First-principles data

Compound  Symmetry  Case  Theory  Hole eff. mass (directional harmonic avg.) [m0]
HfSn2S4Se2  C2/m  freestanding sheet, N = 3 layers  optB86b-vdW  0.228